Calculated properties

Crystal & Symmetry & System & Functional & Remark & Isotropic hyperfine coupling constant of ¹⁷⁷Hf [MHz] & ¹⁷⁷Hf anisotropic hyperfine parameter b (A∥ = a + 2b) [MHz] \\
\hline
baddeleyite-type hafnia & - & C_O-Ti_Hf complex, charge +1, spin 1/2, on the O site with 3 Hf at a mean 2.08 Å, about C1 symmetry, nucleus: Hf with 6 O at 2.04 to 2.24 Å and 1 C at 2.36 Å, 2.36 Å from the atom with the most spin & HSE06 hybrid DFT & hardly checked against measurements for such a metal; this charge is never the stable one; the isotropic part lacks core polarization & 14.4 & 2.12 \\
ordered Hf0.5Zr0.5O2 & #7 & Al_Zr-W_Hf complex, polar orthorhombic phase, Hf and Zr in alternate (001) planes, charge +2, spin 1/2, about C1 symmetry, nucleus: Hf with 7 O at 2.00 to 2.31 Å, 2.28 Å from the atom with the most spin & HSE06 hybrid DFT & the isotropic part lacks core polarization & -11.2 & -0.36 \\